* C5H6N2O2S (P-1): r²SCAN+rVV10 VB1–VB2 splitting 0.02 eV
* Pb2In2Si2O9 (Pna2_1, orthorhombic): DFT (r2SCAN) VB1–VB2 splitting 0.00 eV
* Tl3Y2ScTe6 (C2/m): r²SCAN+rVV10 VB1–VB2 splitting 0.92 eV
* C5H9N3S (P-1, triclinic): r²SCAN+rVV10 VB1–VB2 splitting 0.02 eV
* C10H14Cl2N4OZn (P-1): r²SCAN+rVV10 VB1–VB2 splitting 0.00 eV
* zinc titanium oxide Zn2TiO4 (Imma, orthorhombic): DFT (r2SCAN) VB1–VB2 splitting 0.11 eV
* Tl2TiBr2F4 (I4/mmm, tetragonal): DFT (r2SCAN) VB1–VB2 splitting 0.00 eV
* C10H8N2O4 (C2/c, monoclinic): r²SCAN+rVV10 VB1–VB2 splitting 0.00 eV
* Cs2Li2SrBr6 (C2/m): r²SCAN+rVV10 VB1–VB2 splitting 0.10 eV
* thallium bismuth scandium telluride Tl3BiSc2Te6 (C2/m, monoclinic): r²SCAN+rVV10 VB1–VB2 splitting 1.16 eV
* C4H5AgN2 (P2_1/c, monoclinic): r²SCAN+rVV10 VB1–VB2 splitting 0.00 eV
* strontium hafnium oxide Sr2HfO4 (Pbam, orthorhombic): DFT (r2SCAN) VB1–VB2 splitting 0.00 eV
* CsHgSbCl6 (P312): r²SCAN+rVV10 VB1–VB2 splitting 0.71 eV
* CsCd(NO2)3 (R3): DFT (r2SCAN) VB1–VB2 splitting 0.00 eV
* Sc2CI2 (P-3m1, trigonal): r²SCAN+rVV10 VB1–VB2 splitting 0.00 eV
* potassium thallium gallium bromide K3Tl2GaBr6 (C2/m, monoclinic): r²SCAN+rVV10 VB1–VB2 splitting 0.11 eV
* cesium lanthanum copper sulfide CsLa2CuS4 (Cmcm, orthorhombic): r²SCAN+rVV10 VB1–VB2 splitting 0.00 eV
* calcium hafnium oxide CaHfO3 (P4mm, tetragonal): DFT (r2SCAN) VB1–VB2 splitting 0.00 eV
* potassium gallium arsenide K6GaAs3 (P2_1/m, monoclinic): r²SCAN+rVV10 VB1–VB2 splitting 0.08 eV
* Na-Mg-Bi compound NaMgBi (P4/nmm, tetragonal): r²SCAN+rVV10 VB1–VB2 splitting 0.00 eV
* cesium rubidium molybdenum selenide CsRbMoSe4 (P2_1/m, monoclinic): r²SCAN+rVV10 VB1–VB2 splitting 0.00 eV
* C6H10Cl2N4 (P2_1/c, monoclinic): r²SCAN+rVV10 VB1–VB2 splitting 0.00 eV
* strontium copper scandium selenide SrCuScSe3 (Pnma, orthorhombic): DFT (r2SCAN) VB1–VB2 splitting 0.00 eV
* potassium sodium strontium bromide KNaSrBr4 (Imma, orthorhombic): r²SCAN+rVV10 VB1–VB2 splitting 0.05 eV